At the transition-state theory on r2SCAN+rVV10 level, an In monomer on Pt(111) (remark: this method missed its lab check on barriers; the program warned about an electronic state) shows an adatom hop rate per path along the easy diffusion direction at 25 °C of 2.2e+10 s⁻¹ and an adatom hop rate per path along the easy diffusion direction at 100 °C of 5.1e+10 s⁻¹. At the r2SCAN+rVV10 level, one triplet O2 molecule in amorphous HfAl2O5 (at one cell's bottleneck, in a ring of 6 Al, 1 Hf and 7 O atoms, centred 1.85 Å from the nearest atom of the undisturbed glass, closest contact O to O 2.13 Å) (remark: a learned potential made the glass; bonds of the glass change; the search can miss sites where the gas takes an electron or reacts; for the intact gas, which may also react with the glass; the gas is partly an ion, which semilocal DFT favours; some of the gas's spin passes to the glass; one of the path's saddles is unconfirmed, so the barrier may be too low; a lower path may be missing) shows a length of the diffusive jump over the energy barrier of 1.9 Å, a Δr_max of the glass atoms (initial to final state of the jump) of 2.2 Å, a diffusion barrier of that individual hop from its less stable site, with coarser settings of 1.72 eV and a single-jump Ea from the more stable side (coarser settings) of 2.04 eV.